Computed values

Compound  Space group  Theory  Result
ErNiGe3  Cmmm  r2SCAN meta-GGA  maximum ρλ over the transport axes 51.7 ×10⁻¹⁶ Ω m²
LaPdAgZn  R3m  r2SCAN meta-GGA  formation energy from the elements -0.51 eV/atom
MgMo₂O₅  Cmcm  r2SCAN+U  4d orbital population per Mo atom (occupied states) 3.7; normalized first moment of the occupied Mo 4d projected density of states about the VBM -3.88 eV; 2p orbital population per O atom (occupied states) 5.0; normalized first moment of the occupied O 2p projected density of states about the VBM -4.12 eV
K₄Os₂OCl₁₀  I4/mmm  r2SCAN+rVV10  ab-plane effective electron mass 21 mₑ; electron effective mass me* along the c direction 4.1 mₑ
Cu₆I₅Cl  P3m1  r2SCAN+rVV10  nearest-neighbour Cu–Cl distance 2.29 Å; nearest-neighbour Cu–I distance 2.57 Å
MgMnPt2  Cmmm  r2SCAN meta-GGA  3d orbital population per Mn atom (occupied states) 5.5; band center ε_3d − EF of occupied Mn states -2.98 eV; 5d orbital population per Pt atom (occupied states) 9.3; band center ε_5d − EF of occupied Pt states -3.38 eV
TlAs₄O₆I  P6/mmm  r2SCAN+rVV10  average Bader charge of Tl 0.86 e; average Bader charge of As 1.73 e; average Bader charge of O -1.20 e; average Bader charge of I -0.60 e
C₂₀H₁₈O₂  P1̄  r2SCAN+rVV10  electron effective mass for density of states calculations 15 mₑ; electron effective density of states (Nc) at 300 K 1.5e+21 cm^-3; energy separation to the next conduction band 0.08 eV; hole effective mass 9.6 mₑ; hole density-of-states effective mass 9.1 mₑ; valence band effective density of states Nv at 300 K 6.9e+20 cm^-3
Pt9In2Ga  P4/mmm  r2SCAN meta-GGA  real permittivity ε′ at 633 nm 6.5; dielectric loss factor ε″ at 633 nm wavelength 41
InSbTe₂  P2₁/m  r2SCAN+rVV10  band center ε_5p − EF of occupied Sb states -3.52 eV; 5s orbital population per Te atom (occupied states) 1.8; band center ε_5s − EF of occupied Te states -11.44 eV; 5p orbital population per Te atom (occupied states) 4.2; band center ε_5p − EF of occupied Te states -3.08 eV
Sc₆BBi₂  Fm3̄m  r2SCAN meta-GGA  nearest-neighbour Sc–B distance 2.33 Å; nearest-neighbour Sc–Bi distance 3.27 Å
Hf₂CoRhBi₂  Pm  r2SCAN meta-GGA  me* 1.50 mₑ
Y₅S₄  R3̄m  r2SCAN meta-GGA  Y 4d partial density of states at the Fermi level per eV per Y atom 0.79; S 3p partial density of states at the Fermi level per eV per S atom 0.078
Y₃Ni₃Cu  Cmcm  r2SCAN meta-GGA  4d orbital population per Y atom (occupied states) 2.2; band center ε_4d − EF of occupied Y states -2.17 eV; 3d orbital population per Ni atom (occupied states) 8.9; band center ε_3d − EF of occupied Ni states -1.93 eV; 3d orbital population per Cu atom (occupied states) 9.7; band center ε_3d − EF of occupied Cu states -3.10 eV
IrCuZnGa  F-43m  r2SCAN meta-GGA  4s orbital population per Ga atom (occupied states) 1.3; band center ε_4s − EF of occupied Ga states -7.99 eV; 4p orbital population per Ga atom (occupied states) 2.7; band center ε_4p − EF of occupied Ga states -4.65 eV
Mg₃Ag₄Ge  I4/mmm  r2SCAN meta-GGA  plasma energy ħω_p 5.98 eV; square root of the mean-square Fermi velocity 10.5 ×10⁵ m/s; product of resistivity and mean free path 15.3 ×10⁻¹⁶ Ω m²
La₂GaSi  Amm2  r2SCAN meta-GGA  elastic modulus c44 33.7 GPa; elastic modulus c55 32.2 GPa; elastic modulus c66 60.5 GPa
SrCaPb₂Br₈  P2/m  HSE06 hybrid DFT  calculated Eg (direct) 3.98 eV; calculated energy gap including spin-orbit interaction 3.33 eV; calculated smallest direct gap including spin–orbit coupling (SOC) 3.33 eV
La₂Ru₁₂As₇  P6̄  r2SCAN meta-GGA  5d orbital population per La atom (occupied states) 2.3; band center ε_5d − EF of occupied La states -2.79 eV; 4f orbital population per La atom (occupied states) 0.2; band center ε_4f − EF of occupied La states -1.67 eV; 4d orbital population per Ru atom (occupied states) 7.3; band center ε_4d − EF of occupied Ru states -2.39 eV
BaScGa2  P4/mmm  r2SCAN meta-GGA  color coordinate L* 80; color coordinate a* 3; CIELAB b* 3; C* value in CIELAB color space 4
UNpO₅  C2/c  r2SCAN+U  total magnetic moment per atom 0.00 μ_B/atom
Hf₂CuGe₄  Cmcm  r2SCAN meta-GGA  maximum ρλ over the transport axes 46.7 ×10⁻¹⁶ Ω m²
Fe₅Al₂  R3̄m  r2SCAN meta-GGA  interband contribution to ε2 at 3 eV 13; interband contribution to ε2 at 5 eV 5.9
Ag₂AlCr₂S₆  C2/m  r2SCAN meta-GGA  Ag 4d partial density of states at the Fermi level per eV per Ag atom 0.006; Al 3p partial density of states at the Fermi level per eV per Al atom 0.006; Cr 3d partial density of states at the Fermi level per eV per Cr atom 0.17; S 3p partial density of states at the Fermi level per eV per S atom 0.075